{"compound": "ordered Zr0.5Ti0.5O2(001)", "space_group": "P2/c, monoclinic", "system": "7.6 Å thick layer", "method": "PBEsol", "EA [eV]": 3.74}
{"compound": "SiO2", "system": "(0001) film, about 7 Å thick, with S for the outermost O", "method": "LDA", "EA [eV]": 4.65}
{"compound": "Bi2SeTe2", "space_group": "R3m, rhombohedral", "system": "two-dimensional (2D) nanosheet, 2-layer stack", "method": "optB88-vdW", "remark": "doubtful", "EA [eV]": 5.38}
{"compound": "Y2O3", "space_group": "R-3c", "system": "(0001) surface, 7.5 Å film", "method": "PBE", "EA [eV]": 1.40, "lab value": "Y2O3 (Ia-3): electron affinity = 1.84 eV"}